1. CeCo5P3 (space group P4/mmm), (001) surface: RPBE ΔE_H (RPBE) -0.47 eV